First-principles data

[r²SCAN] Y4MnGa12 (Im-3m): mean Bader effective charge Q_B of Y = 1.55 e, mean Bader effective charge Q_B of Mn = 0.22 e, mean Bader effective charge Q_B of Ga = -0.53 e
[r²SCAN+U] Sr2NiPdO5 (Cmc2_1): electron effective mass along a = 0.76 m0, electron effective mass m_e* along the c direction = 1.3 m0, electron mass parallel to the b-axis = 25 m0
[r²SCAN] CaIrO3-type alumina: electron effective mass along a = 0.34 m0, electron effective mass m_e* along the c direction = 0.40 m0, electron mass parallel to the b-axis = 0.42 m0
[r²SCAN] MnNiPdAl (F-43m): d(log moment)/d(log volume) = 0.45, bulk modulus B = 158 GPa